Simulation summary

When the reaction RuCpEt(CO)2 → Ru(C5H5)Et(CO)* + CO (RuCpEt(CO)2 = dicarbonyl(cyclopentadienyl)(ethyl)ruthenium) at a full inhibitor layer of bis(dimethylamino)dimethylsilane (bound by SiMe2(NMe2)2 + H* → SiC4H12N* + C2H7N; 0.7 per nm²) on methylated a-SiO₂ representing SiOCH, with surface densities of 2.8 nm⁻² for Si-CH₃ and 1.4 nm⁻² for OH (1.45 nm² supercell) is calculated with HSE06-D3(BJ)//r2SCAN+rVV10 (remark: not checked against measurements; from a constrained structure, not a true saddle; one patch of a glass that a learned potential made; the slab may have a lower form), the transition-state level, with the zero of energy at the separated reactants is 2.25 eV, the activation energy E_a referenced to the adsorbed state is 2.98 eV and the transition-state destabilization by the inhibitor (positive if raised), inhibited minus uninhibited surface at their respective best sites is 0.85 eV.
We ran rev-vdW-DF2//r2SCAN+rVV10 on the reaction [C6H5S]* + MoO2Cl2 → Cl* + [C6H5S]MoO2Cl at a full inhibitor layer of benzenethiol (bound by PhSH + NH2* → C6H5S* + NH3; 3.4 per nm²), less one molecule per cell, on amorphous Si₃N₄ surface with 4.3 NH₂ nm⁻² and 4.3 NH nm⁻² (1.16 nm² supercell) (remark: not checked against measurements; its edge-sharing tetrahedra may be unusually reactive; one patch of a glass that a learned potential made; the slab has a lower form) and found that its transition-state level, with the zero of energy at the separated reactants is 1.13 eV, its activation energy E_a referenced to the adsorbed state is 1.99 eV, its ΔE_r for forming the adsorbed products from the non-interacting reactants is -0.63 eV and its reaction energy from the separated reactants to the separated products is 0.10 eV.
We ran optB88-vdW//r2SCAN+rVV10 on the reaction [C5H6O2]H* + RuCp2 → [C5H6O2]Ru(C5H5)* + CpH (RuCp2 = bis(cyclopentadienyl)ruthenium) at a full inhibitor layer of acetylacetone (enol) (bound by Hacac → C5H7O2* + ½ H2; 2.5 per nm²), less one molecule per cell, on clean Ru(0001) (1.57 nm² supercell) (remark: not checked against measurements; from a constrained structure, not a true saddle) and found that its transition-state level, with the zero of energy at the separated reactants is 0.16 eV and its activation energy E_a referenced to the adsorbed state is 1.03 eV.
We ran r2SCAN+rVV10 on the reaction [CH2O]* + HfCp(NMe2)3 → NMe2* + [CH2O]Hf(C5H5)(NMe2)2* (HfCp(NMe2)3 = (cyclopentadienyl)tris(dimethylamido)hafnium) at a full inhibitor layer of trimethoxy(propyl)silane (bound by Si(nPr)(OMe)3 → SiC5H13O2* + CH2O* + ½ H2; 2.0 per nm²) on clean W(110) (1.48 nm² supercell) (remark: not checked against measurements; from a constrained structure, not a true saddle) and found that its transition-state level, with the zero of energy at the separated reactants is 2.10 eV and its activation energy E_a referenced to the adsorbed state is 3.02 eV.